Calculated properties

formula & symmetry & system & theory & result & lab value \\
\hline
hexagonal ZnTe & P6_3mc, #186 & (0001) biaxial strain, ε = +1.5% & DFT-PBEsol & lattice constant a 4.345 Å; lattice constant c 6.989 Å; density 5.609 g/cm³; mean distance to the nearest neighbour 2.638 Å; shortest distance from Te to its first shell of neighbours 2.638 Å; longest distance from Te to its first shell of neighbours 2.651 Å & unstrained ZnTe (hexagonal high-temperature form, P63mc): a = 4.31, c = 7.09 Å (high-temperature form, above 430 C); unstrained ZnTe (zincblende, F-43m): density = 5.636 g/cm³ \\
bcc Au & - & - & DFT-PBEsol & lattice constant a 3.243 Å; density 19.17 g/cm³; mean distance to the nearest neighbour 2.809 Å & Au (gold, Fm-3m): density = 19.283 g/cm³ (single crystal, 298 K) \\
Sc2Ta2Al3GaSi4 & C2 & -2% biaxial strain in the (001) plane & DFT-PBE & lattice constant a 8.925 Å; lattice constant b 8.448 Å; lattice constant c 5.139 Å; density 6.127 g/cm³; mean distance to the nearest neighbour 2.645 Å; shortest distance from Ga to its first shell of neighbours 2.659 Å & - \\
Ag1 Cu1 In1 Ni3 & P-6m2, #187 & pressure: 2.5 GPa & DFT-PBEsol & lattice constant a 4.224 Å; lattice constant c 5.056 Å; density 9.827 g/cm³; mean distance to the nearest neighbour 2.468 Å & - \\
Ir2 Mo3 Pt2 W1 & Pmm2, #25 & uniaxial strain ε = +1.2% along [010] & DFT-PBEsol & lattice constant a 4.421 Å; lattice constant b 5.536 Å; lattice constant c 4.846 Å; density 17.45 g/cm³; mean distance to the nearest neighbour 2.722 Å; shortest distance from Mo to its first shell of neighbours 2.722 Å & - \\
PbGeC2 & P-4m2 & - & DFT-PBEsol & lattice constant a 3.449 Å; lattice constant c 4.973 Å; density 8.528 g/cm³; mean distance to the nearest neighbour 2.075 Å; shortest distance from Pb to its first shell of neighbours 2.245 Å; longest distance from Pb to its first shell of neighbours 2.245 Å & - \\
Ga2AlN3 & Cm & - & DFT-PBE & lattice constant a 11.73 Å; lattice constant b 3.188 Å; lattice constant c 7.565 Å; density 5.069 g/cm³; mean distance to the nearest neighbour 1.929 Å; β of the conventional cell 105.1 ° & - \\
HfTiNbN3 & I4mm & -0.5% uniaxial strain along [110] & DFT-PBEsol & lattice constant a 3.091 Å; lattice constant c 13.19 Å; density 9.522 g/cm³; mean distance to the nearest neighbour 2.124 Å; shortest distance from N to its first shell of neighbours 2.095 Å; longest distance from N to its first shell of neighbours 2.334 Å & - \\
La2 O10 Ti3 Zn1 & I-4m2, #119 & pressure: 4 GPa & DFT-PBE & lattice constant a 3.826 Å; lattice constant c 26.80 Å; density 5.475 g/cm³; mean distance to the nearest neighbour 1.976 Å; shortest distance from La to its first shell of neighbours 2.495 Å; longest distance from La to its first shell of neighbours 2.899 Å & - \\
Li2 O1 & Fm-3m, #225 & (111) biaxial strain, ε = +1.6% & DFT-PBEsol & lattice constant a 4.622 Å; density 2.011 g/cm³; mean distance to the nearest neighbour 1.970 Å; shortest distance from O to its first shell of neighbours 1.970 Å; longest distance from O to its first shell of neighbours 2.011 Å; strain normal to the (111) plane -0.864 % & unstrained Li2 O1 (Fm-3m): density = 2013 kg/m³, or 2.013 g/cm³ (298 K); unstrained Li2 O1 (antifluorite, Fm-3m): a = 4.619 Å \\
Cd4 Mg2 Se3 Te3 & P3m1, #156 & pressure: 6 GPa & DFT-PBEsol & lattice constant a 4.272 Å; lattice constant c 20.93 Å; density 5.614 g/cm³; mean distance to the nearest neighbour 2.583 Å; shortest distance from Te to its first shell of neighbours 2.649 Å; longest distance from Te to its first shell of neighbours 2.727 Å & - \\
Mg2LuCo9 & P63/mmc & - & DFT-PBE & lattice constant a 4.859 Å; lattice constant c 15.65 Å & - \\
HfSnTe4 & I-4 & -1.2% biaxial strain in the (001) plane & DFT-PBE & lattice constant a 6.406 Å; lattice constant c 11.81 Å; density 5.533 g/cm³; mean distance to the nearest neighbour 2.760 Å; shortest distance from Te to its first shell of neighbours 2.750 Å; longest distance from Te to its first shell of neighbours 2.811 Å & - \\
CsCl-type CoSi & Pm-3m & - & DFT-PBEsol & lattice constant a 2.753 Å; density 6.926 g/cm³; mean distance to the nearest neighbour 2.384 Å & CoSi (B20, P213): density = 6.5 g/cm³ \\
ScSi2NbO8 & I-4m2 & +3.6% biaxial strain in the (001) plane & DFT-PBE & lattice constant a 6.786 Å; lattice constant c 5.850 Å; density 3.970 g/cm³; mean distance to the nearest neighbour 1.743 Å; shortest distance from Nb to its first shell of neighbours 2.148 Å; longest distance from Nb to its first shell of neighbours 2.158 Å & - \\
Hf1 S1 Se3 V1 & P3m1, #156 & uniaxial strain ε = -2% along [11-20] & PBE+D3(BJ) & lattice constant a 3.515 Å; lattice constant c 11.77 Å; density 6.648 g/cm³; mean distance to the nearest neighbour 2.525 Å; shortest distance from Hf to its first shell of neighbours 2.501 Å; longest distance from Hf to its first shell of neighbours 2.648 Å & - \\
As2 Ca1 Ga2 & R-3m, #166 & - & DFT-PBE & lattice constant a 4.038 Å; lattice constant c 25.21 Å; density 4.609 g/cm³; mean distance to the nearest neighbour 2.615 Å; shortest distance from As to its first shell of neighbours 2.552 Å; longest distance from As to its first shell of neighbours 2.552 Å & As2 Ca1 Ga2 (trigonal): density = 4.793 g/cm³ (200 K, calculated from X-ray cell) \\
Al2 Ta1 & P6_222, #180 & pressure: 8 GPa & DFT-PBEsol & lattice constant a 4.875 Å; lattice constant c 6.829 Å; density 8.326 g/cm³; mean distance to the nearest neighbour 2.667 Å; shortest distance from Ta to its first shell of neighbours 2.667 Å; longest distance from Ta to its first shell of neighbours 2.833 Å & - \\
defect chalcopyrite ZnGa2Se4 & - & (001) biaxial strain, ε = -2% & DFT-PBEsol & lattice constant a 5.395 Å; lattice constant c 11.07 Å; density 5.365 g/cm³; mean distance to the nearest neighbour 2.418 Å; shortest distance from Se to its first shell of neighbours 2.413 Å; longest distance from Se to its first shell of neighbours 2.439 Å & unstrained ZnGa2Se4 (defect chalcopyrite, I-4): density = 5.21 g/cm³ (structure assignment uncertain); unstrained ZnGa2Se4 (thiogallate, I-4): a = 5.496, c = 10.99 Å \\
Ti3CN2 & C2/c & - & DFT-r2SCAN & lattice constant a 5.235 Å; lattice constant b 9.051 Å; lattice constant c 5.232 Å; density 5.223 g/cm³; mean distance to the nearest neighbour 2.118 Å; β of the conventional cell 109.6 ° & - \\
N5 Sc4 Y1 & I4/m, #87 & - & DFT-PBE & lattice constant a 7.271 Å; lattice constant c 4.618 Å; density 4.609 g/cm³; mean distance to the nearest neighbour 2.234 Å & - \\
FeCo3 & Cmmm & - & DFT-PBEsol & lattice constant a 4.932 Å; lattice constant b 6.945 Å; lattice constant c 2.473 Å; density 9.123 g/cm³; mean distance to the nearest neighbour 2.462 Å; shortest distance from Co to another atom 2.462 Å & - \\
Hf4 S1 Se6 Te1 & Pm, #6 & (001) biaxial strain, ε = -1.2% & PBE+D3(BJ) & lattice constant a 6.349 Å; lattice constant b 3.671 Å; lattice constant c 12.38 Å; density 7.754 g/cm³; mean distance to the nearest neighbour 2.637 Å; shortest distance from S to its first shell of neighbours 2.528 Å & - \\
N4 Ta3 W3 & P4mm, #99 & - & DFT-r2SCAN & lattice constant a 3.030 Å; lattice constant c 12.73 Å; density 16.34 g/cm³; mean distance to the nearest neighbour 2.188 Å; shortest distance from N to its first shell of neighbours 2.171 Å; longest distance from N to its first shell of neighbours 2.293 Å & - \\